Calculated properties

According to GGA-PBEsol, Nb5SbO6 (I4/mmm) (remark: doubtful: the cell and its end members may not have kept one structure) has an energy of mixing ΔE_mix (reference states: NbO and SbO, both in space group Pm-3m) of 63.85 meV per atom. At the r²SCAN+rVV10 level, NbSb5O6 (I4/mmm, #139) (remark: doubtful: the cell and its end members may not have kept one structure) shows an energy of mixing ΔE_mix (reference states: NbO and SbO, both in space group Pm-3m) of 35.8 meV per atom.